Simulation summary

## Cu (Fm3̄m), ordered alloy with Se on 1 of 16 Cu sites, Cu₁₅Se (neutral, Im-3m), loaded in tension along [110] with the transverse and shear stresses relaxed
DFT (r2SCAN) results
volume change (at 8.8% tensile strain): 1.5 %
volume change (at 9.4% tensile strain): 1.5 %
volume change (at 10% tensile strain): 1.5 %